Calculated properties

| Compound | Space group | System | Functional | Result |
|---|---|---|---|---|
| ordered Sc0.5Al0.5N | R3m | - | r2SCAN | V/N 12 A^3/atom |
| fluorite-type cobalt disilicide | Fm-3m | under biaxial strain of -1% in the (111) plane | r2SCAN | ab-plane ρ × λ 9.175 10⁻¹⁶ Ω m²; ρλ product along [001] 9.441 10⁻¹⁶ Ω m²; E(ε) − E(0) 2.799 meV atom⁻¹; average in-plane normal stress (+ tensile, − compressive) -3.709 GPa |